Calculated properties

Crystal; Symmetry; Functional; Remark; Energy of mixing from Fr2MnCl6 and Fr2MnI6 in the Fm-3m structure [meV/atom]
Fr2MnI4Cl2; I4/mmm, No. 139; LAK; doubtful: it includes the strain energy of another functional's geometry; 10.80
Fr2MnI2Cl4; I4/mmm, No. 139; HISS; doubtful: the cell and its end members may not have kept one structure; -54.23